First-principles data

According to DFT-HSE06, a copper-for-nickel substitution (Cu<sub>Ni</sub>) in tetragonal MnNiN<sub>2</sub> in I-42d (1 out of 8) has a near-Fermi-level density of states (DOS, window half-width ≈ 0.4 eV) of 0.502 states/eV per atom.